Calculated properties

ilmenite-type SnZnO$_3$ by r2SCAN-L -> E$_{form}$ -1.67 eV per atom
Bi2As3P3S12 (Pm) by r2SCAN+D3(BJ) -> E$_{form}$ -0.20 eV per atom